First-principles data

Crystal  Symmetry  Case  measured  Method  Remark  Result
tetragonal ordered Sn0.5Si0.5O2  I41/amd  neutral Si vacancy, 36-atom cell, from the pure elements  -  DFT-r2SCAN  doubtful: it includes the strain energy of another functional's geometry  defect formation energy 14.53 eV
rhombohedral As2Br3Mg6P  R32  -  -  PET-OMAD-S (machine-learned potential)  -  shear modulus (Hill average) 14.90 GPa; Young's modulus (Hill average) 40.15 GPa; highest zone-centre vibration of the computed cell 288.1 cm⁻¹; energy of mixing from Mg2PBr and Mg2AsBr in the P-6m2 structure -1.052 meV/atom; Poisson's ratio (Hill average) 0.347
orthorhombic Cd4S3Se2Zn  Imm2  -  -  DFT-PBEsol  -  transverse speed of sound in a polycrystal 1.910 km/s; elastic Debye temperature 219.5 K
rhombohedral GeSb2Se4  R3m  -  -  DFT-HSE06  doubtful: the step to a band edge, which was taken from another method's bands, may not hold here  calculated smallest direct gap 0.350 eV
delta-H2Ti(111) surface  -  10.2 Å film  -  DFT (LDA)  doubtful: it includes the strain energy of another functional's geometry  surface energy 1.86 J/m²
monoclinic InNaSeTe(100) surface  C2/m  8.0 Å film  -  HSE06@PBE  -  calculated band gap 2.63 eV
antifluorite Li2Se  Fm-3m  (110) surface, 17.0 Å film  -  PBE+D3(BJ)  -  surface energy 0.72 J/m²
cubic B6Y  Pm-3m  neutral N in an interstitial position, 28-atom cell  -  optB88-vdW  -  density of states within about 0.4 eV of the Fermi level 0.152 states/eV per atom
trigonal CdMg2S4Zn  P3m1  -  -  DFT-PBE  -  lattice constant a 4.030 Å; lattice constant c 13.12 Å; density 3.192 g/cm³; mean distance to the nearest neighbour 2.438 Å; shortest distance between two atoms 2.356 Å
trigonal C3HfNbTa  P3m1  Ta-site vanadium, 1 in 4  -  DFT-r2SCAN  -  lattice constant a 3.188 Å; lattice constant c 7.786 Å; mean distance from the doped site to its 6 nearest neighbours 2.208 Å; change in volume per atom -1.300 %
Cs2TiCl6  Fm-3m  (111) surface, 11.8 Å film  -  DFT-PBEsol  -  electron affinity 4.30 eV
orthorhombic MoSi2Ti(100) surface  Pmn21  5.9 Å film  -  WC  -  work function 4.30 eV
trigonal I8Pb3Sn  P-3m1  -  -  PBEsol+D3(BJ)  doubtful: it includes the strain energy of another functional's geometry  energy of formation -0.95 eV per atom
ZnCd3Cl6Br2  P3m1  -  -  PBE+D3(BJ)  -  volume 25.1 Å³ per atom
orthorhombic As2Ga2InP(100) surface  Imm2  6.1 Å film  -  DFT-PBEsol  -  electron affinity 4.80 eV
orthorhombic Co2PtSi6(001) surface  Immm  17.3 Å film  -  vdW-DF-cx  doubtful: it includes the strain energy of another functional's geometry  surface energy 2.13 J/m²
β-GaS  -  two-dimensional structure, 2 layers  -  r2SCAN+D3(BJ)  -  mean electron mass 0.51 electron masses
rutile HfO2  P42/mnm  neutral O vacancy, 24-atom cell  undoped HfO2 (amorphous): band gap = 5.7 eV (electron energy loss spectroscopy)  HSE06@PBE  -  calculated widest gap near the Fermi level 3.319 eV; calculated gap between filled and empty levels 2.034 eV
TaNbN2  P-6m2  (11-20) surface, 7.4 Å film  -  PET-OMat-S (machine-learned potential)  -  surface energy 2.69 J/m²
SbScSeTe2  -  neutral Se antisite on the Sb site in a sheet, 35-atom cell  -  optB88-vdW  doubtful  work function 5.82 eV
brookite O2Ti(010) surface  Pbca  13.9 Å film  O2Ti (anatase, I41/amd): ionisation energy = 7.3 eV (valence band maximum relative to vacuum)  DFT-PBE  -  ionization potential 7.74 eV
orthorhombic K2S3(100) surface  Cmc21  7.3 Å film  -  DFT-PBE  -  surface energy 0.21 J/m²
orthorhombic ordered NiGe0.5Si0.5(110) surface  Pmm2  9.1 Å film  -  DFT (LDA)  -  work function 4.75 eV
orthorhombic GeO6Si2  C222  -  -  PBE+D3  -  calculated band gap 4.51 eV